According to r²SCAN+rVV10, the reaction [C4H4N]* + MoO2Cl2 → Cl* + [C4H4N]MoO2Cl* at a full inhibitor layer of pyrrole (bound by pyrrole → C4H4N* + ½ H2; 3.9 per nm²) on pristine (100) surface of TiN (simulation cell cross-section 1.78 nm²) (remark: its electronic state is in doubt; other bonds change too) has a Bader charge of the reacting Ti atom at the transition state of 1.97 e, a Bader charge of the reacting N atom at the transition state of -1.31 e, a Bader charge of the reacting Mo atom at the transition state of 2.33 e and a Bader charge of the reacting Cl atom at the transition state of -0.62 e.